a-SiO₂ with OH coverage of 4.1 nm⁻², N atom (in C2H6NZr; bonded to 2 C and Zr) of the adsorbed product of the step O-H* + (O)2Zr(NMe2)2* → (O)3Zr(NMe2)* + HNMe2 (earlier: Zr(NMe2)4 binds at O-H and loses NMe2 as HNMe2, then the grafted group loses NMe2 as HNMe2 to another O-H), coverage 0.69 per nm² by r2SCAN on r2SCAN+rVV10 geometries (remark: one small patch, and a learned potential made the glass; the surface is metastable, as it has a lower form; the product may have lower forms) => Bader effective charge of nitrogen in the ground state -1.28 e, Bader atomic charge q(N) in the core-hole final state, hole charge counted -1.20 e, adsorbate Bader electron gain in the core-hole state (overstates charge transfer) 0.25